Formula, System, Theory, Shortest Zn-Mo distance from the solute [Å], Bader charge of the Zn solute [e], Voronoi volume of the Zn solute [Å³]
Zn at a Σ17(530)[001] STGB of bcc Mo, "most favorable segregation site, 1 solute per 0.87 nm²", r2SCAN, 2.50, -0.34, 15.9